Simulation summary

Ba6Br3IrSe2 [C2/m] / r²SCAN+rVV10 / energy above hull: 13 meV/atom / cohesive energy: 4.38 eV/atom / states at Fermi level: 0.39 per eV per atom / unenhanced Sommerfeld coefficient: 11.0 mJ/(mol K²) / density: 5.38 g/cm³ / formation energy with spin-orbit coupling: -1.808 eV/atom
YFeAl5 [P4/mmm] / r²SCAN + SOC / orbital moments (spins along c, Fe): 0.037 μB / orbital moments (spins along a, Fe): 0.052 μB
Co3O8Te [C2/m] / r²SCAN+U+rVV10 / mean Bader basin volume (Co): 7.2 Å³ / mean Bader basin volume (Te): 8.9 Å³ / mean Bader basin volume (O): 12.0 Å³
junitoite (CaZn2Si2O7·H2O), 300 K / r2SCAN / lattice thermal conductivity within one 100 nm grain (a): 2.2 W/(m K) / lattice thermal conductivity within one 100 nm grain (b): 3.1 W/(m K) / lattice thermal conductivity within one 100 nm grain (c): 3.1 W/(m K)